DFT results

RS-DDH run on CsLiCdSe2 (space group I-4m2, no. 119), lattice parameters set to CsLiCdS2 values finished: computed band gap Eg = 3.1 eV
HSE06 run on CaCdSn (space group P6_3mc, no. 186) finished: computed band gap Eg = 0.0 eV